HSE06 hybrid DFT predicts that N<sub>i</sub> in diamond cubic Si (#227) (charge 0, spin 1/2, about Cs symmetry, nucleus: Si with 4 Si at 2.37 to 2.46 Å, 3.29 Å from the atom with the most spin) has a net spin within the atom's Voronoi cell of 0.055 electrons, a spin-up minus spin-down s occupation in the atom's PAW sphere of 0.010 electrons, a p-orbital spin population in the atom's PAW sphere of 0.001 electrons and a d-projected spin magnetization within the atom's PAW sphere of 0.007 electrons.